* Cs3Ca2I2Cl5 [I4/mmm]: r2SCAN+rVV10 average Bader volume per Cs atom 38.8 Å^3, average Bader volume per Ca atom 13.0 Å^3, average Bader volume per I atom 58.3 Å^3, average Bader volume per Cl atom 33.6 Å^3
* YP7 [P2_1/c]: DFT (r2SCAN) energy above the ground-state hull 49 meV atom⁻¹, cohesion energy 3.92 eV atom⁻¹, volumetric mass density 3.30 g/cm³
* Ti2InN MAX phase: DFT (r2SCAN) B_0 150 GPa
* Ba2LaTi2O7 [I4/mmm]: r2SCAN+U elastic stiffness constant C11 259 GPa, elastic stiffness constant C12 88.5 GPa, elastic stiffness constant C13 77.7 GPa, elastic stiffness constant C33 223 GPa, elastic stiffness constant C44 49.2 GPa, elastic stiffness constant C66 85.7 GPa
* Cs3CoCl7 [P2_1/c]: r2SCAN+U+rVV10 effective mass of electrons at an angle of 24° to the crystallographic a axis 2.3 m_e, effective mass of electrons at an angle of 14° to [101] 2.5 m_e
* SrFeSi [P4/nmm]: r2SCAN+rVV10 principal component of the electric field gradient at the silicon site 1.91 ×10²¹ V/m², EFG asymmetry (Si) 0.05
* argentic oxide (AgO) [P2_1/c]: DFT (r2SCAN) elastic stiffness constant C11 101 GPa, elastic stiffness constant C12 71.0 GPa, elastic stiffness constant C13 61.7 GPa, elastic stiffness constant C22 76.6 GPa, elastic stiffness constant C23 60.3 GPa, elastic stiffness constant C33 140 GPa
* La2SnN [Cccm]: r2SCAN+rVV10 intraband plasma frequency 2.91 eV, r.m.s. Fermi speed 5.00 ×10⁵ m/s, ρ_0λ product 30.9 ×10⁻¹⁶ Ω m², smallest intraband plasma frequency 1.64 eV, ω_p,max 3.72 eV, best-axis ρλ 20.4 ×10⁻¹⁶ Ω m²
* NiAu2F8 [P2_1/c]: r2SCAN+U average Bader volume per Ni atom 8.9 Å^3, average Bader volume per Au atom 17.2 Å^3, average Bader volume per F atom 13.5 Å^3
* YCrGeO5 [Pbam]: r2SCAN+U average Bader charge of Y 2.29 e, average Bader charge of Cr 1.87 e, average Bader charge of Ge 2.49 e, average Bader charge of O -1.33 e
* Sc2PdZn [P4/mmm]: DFT (r2SCAN) unscreened free-electron (Drude) plasma energy 4.93 eV, unscreened plasma energy (minimum over polarisation directions) 4.57 eV, lowest plasmon energy ħω_pl 12.55 eV, negative of the ratio of the real to the imaginary part of the permittivity at 633 nm 0.55, solar absorptance of an opaque sample 42 %, VLT (10 nm film) 47 %
* CuMgSi2O6 [C2/c]: r2SCAN+U cell volume per atom 10 Å³ per atom
* Sr3La2N4 [C2/m]: DFT (r2SCAN) R at λ = 450 nm 24 %, R at λ = 550 nm 30 %, R at λ = 633 nm 25 %, R at λ = 650 nm 25 %
* Ni2RuInB [P4/mmm]: DFT (r2SCAN) average Bader charge of Ni -0.01 e, average Bader charge of Ru -0.32 e, average Bader charge of In 0.67 e, average Bader charge of B -0.32 e
* MnFe2AuN [P4/mmm]: DFT (r2SCAN) Fe–N nearest-neighbor distance 1.93 angstrom, Mn–N nearest-neighbor distance 2.04 angstrom, Mn–Au nearest-neighbor distance 2.72 angstrom
* Ra2NF [R-3m]: r2SCAN+rVV10 theoretical minimum direct band gap 1.05 eV, theoretical band gap including spin-orbit coupling 0.99 eV
* MgMoF6 [C2/m]: r2SCAN+U+rVV10 mean Mo spin magnetic moment including the spin polarization it induces 2 Bohr magnetons
* MgNi2Cu [I4/mmm]: DFT (r2SCAN) intraband plasma frequency 5.48 eV, r.m.s. Fermi speed 4.96 ×10⁵ m/s, ρ_0λ product 8.55 ×10⁻¹⁶ Ω m², smallest intraband plasma frequency 5.31 eV, ω_p,max 5.80 eV, best-axis ρλ 8.22 ×10⁻¹⁶ Ω m²
* C16H16O3 [P-1]: r2SCAN + spin-orbit coupling valence-band spin-splitting energy 0.00 meV, spin-splitting coefficient α_VB 0.00 eV Å, spin splitting of the conduction band 0.00 meV, conduction-band spin-splitting constant α 0.00 eV Å
* Ce4Fe3B6 [R-3m]: DFT (r2SCAN) cell volume per atom 14 Å³ per atom
* Fe2Pd9Sn [P4/mmm]: DFT (r2SCAN) magnetic moment per atom 0.7 μB per atom
* Fe2AlB2 [Cmmm]: DFT (r2SCAN) intraband plasma frequency 3.53 eV, r.m.s. Fermi speed 5.80 ×10⁵ m/s, ρ_0λ product 24.2 ×10⁻¹⁶ Ω m², smallest intraband plasma frequency 2.58 eV, ω_p,max 4.24 eV, best-axis ρλ 17.0 ×10⁻¹⁶ Ω m²
* Cu6SnO8 [Fm-3m]: r2SCAN+U principal component of the electric field gradient at the oxygen site -3.24 ×10²¹ V/m², EFG asymmetry (O) 0.42, modulus of the oxygen nuclear quadrupole coupling e²Qq/h 2.01 MHz, O NQR frequency ν_NQR (highest line) 0.582 MHz
* MgCu [Pm-3m]: DFT (r2SCAN) interband part of Im ε(ω) at a photon energy of 0.5 eV 11, interband part of Im ε(ω) at a photon energy of 0.75 eV 21, interband part of Im ε(ω) at a photon energy of 1 eV 16, interband part of Im ε(ω) at a photon energy of 1.25 eV 14, interband part of Im ε(ω) at a photon energy of 1.5 eV 16, interband part of Im ε(ω) at a photon energy of 2 eV 24